First-principles data

Task: estimate the DFT (r2SCAN) result for Mg2GeO4 (P4122) (no spin).
Answer: density 4.27 g/cm^3 and cohesive energy 5.21 eV/atom
Experimentally, Mg2GeO4 (orthorhombic, Pnma) has a density of 4.02 g/cm³.

Task: estimate the r2SCAN+U result for monoclinic Bi<sub>2</sub>MgMnO<sub>6</sub> (P2<sub>1</sub>/c, No. 14).
Answer: density 8.35 g/cm^3 and energy above the lowest-energy combination of other phases 14 meV atom⁻¹